## thermal ALD of NbSi$_{2}$ on Si-terminated NbSi$_{2}$(10-12) using Nb(N(CH$_{3}$)$_{2}$)5 followed by SiCl$_{4}$ and then H$_{2}$, doses: 10 Pa for 2 s then 100 Pa for 10 s then 100 Pa for 10 s, with 5 s purges
a mean-field microkinetic model on rev-vdW-DF2 (worse than guessing on published processes) results
remark: this model missed its lab check; growth from the precursor alone may be false; the model has no sink for the precursor's carbon, so any that stays limits growth; some by-products' volatility is assumed; saturation is unsure, as dense layers rebuild the surface; self-limited growth, with solid C favoured
net Nb gain per ALD cycle at a substrate temperature of 400 °C: 0.17 atoms/nm²
net Si gain per ALD cycle at a substrate temperature of 400 °C: 0.34 atoms/nm²